Calculated properties

Formula & Symmetry & Case & Method & Result & lab value \\
\hline
rhombohedral Hf$_{3}$CN & R-3, no. 148 & - & PBEsol & crystal density 13.37 g/cc; lattice parameter along the a axis 5.567 angstrom; average distance between Hf and its 4 nearest neighbours 2.257 angstrom & - \\
orthorhombic AgGaSeS & I2$_{1}$2$_{1}$2$_{1}$, no. 24 & m/n superlattice, m = 1, n = 1 & PBEsol & crystal density 5.271 g/cc; average nearest-neighbor distance ⟨d$_{NN}$⟩ 2.390 angstrom; lattice parameter along the a axis 5.693 angstrom; unit-cell edge length b 5.878 angstrom; c-axis length 10.87 angstrom; average distance between S and its 4 nearest neighbours 2.408 angstrom & - \\
monoclinic HfZrS$_{2}$SeTe & Pm, no. 6 & m/n superlattice, m = 2, n = 2 & r2SCAN+D3(BJ) & crystal density 5.865 g/cc; average nearest-neighbor distance ⟨d$_{NN}$⟩ 2.625 angstrom; lattice parameter along the a axis 6.487 angstrom; unit-cell edge length b 3.731 angstrom; c-axis length 25.29 angstrom; angle β between the conventional lattice vectors a and c 91.01 deg & - \\
rhombohedral BaSrCuO$_{2}$Br & R-3m, no. 166 & m/n superlattice, m = 2, n = 2 & LDA & crystal density 4.878 g/cc; average nearest-neighbor distance ⟨d$_{NN}$⟩ 2.249 angstrom; lattice parameter along the a axis 4.088 angstrom; c-axis length 56.50 angstrom; average distance between Ba and its 3 nearest neighbours 2.488 angstrom; average distance between Sr and its 3 nearest neighbours 2.424 angstrom & - \\
InGa3As2SbP & Pm & 1 + 1 superlattice & PBEsol & crystal density 5.251 g/cc; average nearest-neighbor distance ⟨d$_{NN}$⟩ 2.460 angstrom; lattice parameter along the a axis 6.788 angstrom; unit-cell edge length b 4.106 angstrom; c-axis length 7.110 angstrom; angle β between the conventional lattice vectors a and c 90.22 deg & - \\
orthorhombic gallium oxide & Cmc2$_{1}$, no. 36 & - & PBEsol & crystal density 4.325 g/cc; average nearest-neighbor distance ⟨d$_{NN}$⟩ 1.805 angstrom; lattice parameter along the a axis 9.963 angstrom; unit-cell edge length b 5.686 angstrom; c-axis length 5.082 angstrom; average distance between Ga and its 4 nearest neighbours 1.848 angstrom & Ga2O3 (α, R-3c): density = 6.44 g/cm³ (X-ray density) \\
monoclinic AlGaNP & Pc, no. 7 & m/n superlattice, m = 2, n = 2 & PBE & crystal density 3.745 g/cc; average nearest-neighbor distance ⟨d$_{NN}$⟩ 2.059 angstrom; lattice parameter along the a axis 5.857 angstrom; unit-cell edge length b 7.048 angstrom; c-axis length 6.088 angstrom; angle β between the conventional lattice vectors a and c 90.03 deg & - \\
cubic Li$_{2}$Zn$_{3}$Te$_{4}$ & P-43m, no. 215 & - & LDA & crystal density 5.334 g/cc; average nearest-neighbor distance ⟨d$_{NN}$⟩ 2.622 angstrom; lattice parameter along the a axis 6.076 angstrom; average distance between Li and its 4 nearest neighbours 2.631 angstrom & - \\